At the r²SCAN level, anatase-type zirconia shows an energy relative to the P21/c phase of 48.03 meV/atom.
At the r2SCAN+D3(BJ) level, orthorhombic Sr$_{2}$GeO$_{4}$ (strontium orthogermanate) in Ama2, orthorhombic shows an energy relative to the P21/c phase of 61.86 meV/atom.